DFT results

Task: estimate the HSE06 result for Ti-site Ag (Ag_Ti) in D022 TiAl3 (on 1 of 16 sublattice sites).
Answer: substitution energy E_sub 2.01 eV

Q: What does rVV10 give for Mo-site Nb (Nb_Mo) (site 2 of 2) in Mo3 Se8 Ta1 (No. 44) (on 1 of 6 sublattice sites)?
A: The substitution energy E_sub is -0.58 eV.

Task: estimate the PBEsol result for Ir substituting for Ge (site 2 of 2) in 4H-Ge (P63/mmc) (1 in 32).
Answer: substitution energy E_sub 0.94 eV

Task: estimate the r2SCAN result for C-site B (B_C) (site 4 of 6) in C8 Nb1 Ta4 V3 (No. 25) (on 1 of 16 sublattice sites).
Answer: substitution energy E_sub 0.28 eV

Q: What does SevenNet-0 (machine-learned potential) give for S-site Br (Br_S) (site 2 of 3) in wurtz-stannite Ag2CdGeS4 (on 1 of 16 sublattice sites)?
A: The substitution energy E_sub is -0.27 eV.

Q: What does SCAN give for Al-site Sc (Sc_Al) (6-fold site) in delta-Al3Ni2 (on 1 of 18 sublattice sites) (remark: doubtful: it includes the strain energy of another functional's geometry)?
A: The substitution energy E_sub is 1.04 eV.

Q: What does r²SCAN+D3(BJ) give for Al-site As (As_Al) in YAlO3 perovskite (on 1 of 8 sublattice sites)?
A: The substitution energy E_sub is 8.03 eV.

Task: estimate the r2SCAN result for Se-site Sb (Sb_Se) (next to 1 Ge, 3 Li and 2 Zr) in Ge1 Li2 Se4 Zr1 (No. 10) (on 1 of 16 sublattice sites).
Answer: substitution energy E_sub 2.46 eV